Computed values

gaseous Fe(CO)3(py)⁻, doublet, anion of: tricarbonyl(pyridine)iron by ωB97X-D3(BJ) → Hirshfeld charge on the Fe atom -0.01 e, Hirshfeld charge on each carbonyl ligand -0.18 e, Hirshfeld charge on the pyridine ligand -0.46 e, Hirshfeld spin population on the Fe atom 1.84, Hirshfeld spin population on each carbonyl ligand -0.03, Hirshfeld spin population on the pyridine ligand -0.73
gaseous Fe(C6H6)(C4H6), name: (benzene)(butadiene)iron by ωB97X-D3(BJ) → Hirshfeld charge on the Fe atom 0.06 e, Hirshfeld charge on the benzene ligand 0.14 e, Hirshfeld charge on the butadiene ligand -0.21 e